Calculated properties

We ran r2SCAN+U shifted to the HSE06 gap on triclinic Ca(VO)2(PO4)2·4H2O (#1) and found that its refractive index at long wavelengths is 1.71, its electronic permittivity is 2.91, its refractive index at 589 nm is 1.73, its birefringence at long wavelengths is 0.137, its birefringence at 589 nm is 0.143 and its Abbe number is 48.
We ran r²SCAN on tetragonal Ca2MgPd3Ge4 (#115) and found that its electrons per atom (filled shells, Pd 4d) is 9.3, its band centre from the Fermi level (filled shells, Pd 4d) is -3.56 eV, its electrons per atom (filled shells, Ge 4s) is 1.6, its band centre from the Fermi level (filled shells, Ge 4s) is -8.56 eV, its electrons per atom (filled shells, Ge 4p) is 3.2 and its band centre from the Fermi level (filled shells, Ge 4p) is -2.81 eV.
We ran r2SCAN shifted to the HSE06 gap on Li2BaNpF8 (C2) and found that its refractive index at long wavelengths is 1.51, its electronic permittivity is 2.29, its refractive index at 589 nm is 1.52, its birefringence at long wavelengths is 0.024, its birefringence at 589 nm is 0.026 and its Abbe number is 75.
We ran r2SCAN+U+rVV10 on (H3O)2LiTiF6 (C2/m) and found that its mean electron mass is 47.00 electron masses.
When trigonal Sr2TeI2 (#164) is calculated with r2SCAN+rVV10 shifted to the HSE06 gap, the refractive index at long wavelengths is 2.04, the electronic permittivity is 4.15, the refractive index at 589 nm is 2.12, the birefringence at long wavelengths is 0.019, the birefringence at 589 nm is 0.027 and the Abbe number is 16.
When rhombohedral Ba3As2 (#167) is calculated with r2SCAN with spin–orbit coupling, the valence spin splitting is 0.00 meV, the valence spin splitting coefficient α is 0.00 eV Å, the conduction spin splitting is 0.00 meV and the conduction spin splitting coefficient α is 0.00 eV Å.
When rhombohedral Bi3ScO6 (#148) is calculated with r2SCAN shifted to the HSE06 gap, the refractive index at long wavelengths is 2.31, the electronic permittivity is 5.32, the refractive index at 589 nm is 2.41, the birefringence at long wavelengths is 0.075, the birefringence at 589 nm is 0.105 and the Abbe number is 17.
When tetragonal BaCoRhGe2 (#119) is calculated with r²SCAN, the shear modulus is 41.1 GPa, the Young's modulus is 102 GPa, the Poisson ratio is 0.24, the density is 7.17 g/cm³, the hydrostatic bulk modulus is 62.2 GPa and the universal anisotropy index is 0.89.